Computed values

Mn7Ge2Si (I4/mmm) by DFT (r2SCAN) → volumetric mass density 6.84 g/cm³, decomposition energy ΔEd (compound minus competing phases) 2 meV atom⁻¹, cohesive energy 3.72 eV atom⁻¹, electronic DOS g(EF) 0.38 per eV per atom
La2WO6 (Pmn21) by hybrid DFT (HSE06) → calculated Eg (direct) 4.41 eV, calculated band gap including spin-orbit coupling 4.37 eV, volumetric mass density 6.86 g/cm³, decomposition energy ΔEd (compound minus competing phases) 7 meV atom⁻¹
SrInVO5 (C2/c) by DFT (r2SCAN) → formation enthalpy -2.63 eV atom⁻¹
Na2Sr3LaCuZn4Si5 (P6_3mc) by r2SCAN+rVV10 → calculated band gap Eg 0.00 eV
FeGa (P4/mmm), (101)-oriented surface by DFT (r2SCAN) → surface energy γ 1.16 J/m2
Lu2Th(CN2)5 (Pmmm), (100) surface by DFT (r2SCAN) → surface energy γ 0.71 J/m2
Te3S2O15 (C2/c) by r2SCAN+D4 → volumetric mass density 4.79 g/cm³, decomposition energy ΔEd (compound minus competing phases) 42 meV atom⁻¹
Mg2RhHfTaO8 (C2) by hybrid DFT (HSE06) → calculated Eg (direct) 3.95 eV, volumetric mass density 6.93 g/cm³, decomposition energy ΔEd (compound minus competing phases) 78 meV atom⁻¹
Nb4WReB4 (P4/m) by DFT (r2SCAN) → volumetric mass density 10.75 g/cm³, decomposition energy ΔEd (compound minus competing phases) 1 meV atom⁻¹, cohesive energy 7.31 eV atom⁻¹, electronic DOS g(EF) 0.34 per eV per atom
LiMg2RhF8 (P-42_1m), (001)-oriented surface by DFT (r2SCAN) → surface energy γ 0.68 J/m2
Sc4Zr11GeS30 (C2/m) by DFT (r2SCAN) → mean surface energy of the equilibrium morphology 0.21 J/m2, dominant facet family's share of the equilibrium crystal shape (ECS) area 65 %, flatness of the Wulff construction 5.58, particle elongation (Gibbs–Wulff construction) 1.01, ΔEf (5 nm particle) -1.676 eV atom⁻¹
orthorhombic lanthanum indate by G0W0 with spin-orbit coupling → calculated band gap Eg 4.70 eV
LuWO5 (C2/c) by hybrid DFT (HSE06) → calculated band gap Eg 3.15 eV
magnesium phosphide (P4_2/nmc) by DFT (r2SCAN) → magnetic moment per atom 0.00 Bohr magnetons per atom
Cu3O4 (P-1), (11-1)-oriented surface, slab: large by DFT (r2SCAN) → F adsorption energy (r2SCAN) 0.93 eV
silicon carbide (Pa-3), (201)-oriented surface by DFT (r2SCAN) → surface energy γ 2.06 J/m2; vs measured: SiC (hexagonal, P63mc): mean surface energy = 3 J/m²
Ba7Bi2Te4 (P1), (02-1)-oriented surface by r2SCAN+rVV10 → surface energy γ 0.50 J/m2
lithium tetrasilicate (P2_1/c) by DFT (r2SCAN) → average volume per atom 12.2 Å^3/atom
cesium tin fluoride (R3m) by DD-RSH-CAM with spin-orbit coupling → calculated band gap Eg 5.96 eV
K3Ca12Bi4Se3I3Br6 (Pm-3n) by DFT (r2SCAN) → magnetic moment per atom 0.00 Bohr magnetons per atom
CsCl-type cesium bromide by r2SCAN+rVV10 → average volume per atom 38.7 Å^3/atom
Mg4Ga6Se13 (I-43m) by r2SCAN+rVV10, without spin-orbit coupling, averaged at 300 K, over all directions → average effective mass of holes 2.52 mₑ
selenium dioxide (P4_12_12) by r2SCAN+rVV10 → formation enthalpy -0.70 eV atom⁻¹; vs measured: SeO2 (tetragonal, P42/mbc): formation enthalpy = -225.1 kJ/mol (298 K)
Ca6MgCu22 (I4mm) by DFT (r2SCAN) → formation enthalpy -0.06 eV atom⁻¹